According to r²SCAN+rVV10, tetragonal Ba2IrZnN in P4/mmm, no. 123 has a real part ε1 of the complex permittivity for 633 nm light of -3.6 and an absorptive part ε2 of the complex permittivity for 633 nm light of 8.9.
According to DFT (r2SCAN), tetragonal TbCo2Si2 in I4/mmm, no. 139 has a real part ε1 of the complex permittivity for 633 nm light of -2.4 and an absorptive part ε2 of the complex permittivity for 633 nm light of 14.
According to DFT (r2SCAN), Cr4MnAl in P4/mmm has a real part ε1 of the complex permittivity for 633 nm light of 9.5 and an absorptive part ε2 of the complex permittivity for 633 nm light of 19.
At the DFT (r2SCAN) level, TaV2Rh in P42/mmc shows a real part ε1 of the complex permittivity for 633 nm light of -9.5 and an absorptive part ε2 of the complex permittivity for 633 nm light of 43.
At the DFT (r2SCAN) level, Ba3InAlSn2 in Imm2 shows a real part ε1 of the complex permittivity for 633 nm light of 8.8 and an absorptive part ε2 of the complex permittivity for 633 nm light of 15.
According to DFT (r2SCAN), tetragonal Ta4NbMn in P4/mmm, no. 123 has a real part ε1 of the complex permittivity for 633 nm light of -1.4 and an absorptive part ε2 of the complex permittivity for 633 nm light of 24.
At the DFT (r2SCAN) level, monoclinic MgAg5Ga6 in C2/m, no. 12 shows a real part ε1 of the complex permittivity for 633 nm light of -20 and an absorptive part ε2 of the complex permittivity for 633 nm light of 17.
According to r²SCAN+rVV10, Y5InTe4 in I4/m has a real part ε1 of the complex permittivity for 633 nm light of 2.0 and an absorptive part ε2 of the complex permittivity for 633 nm light of 9.9.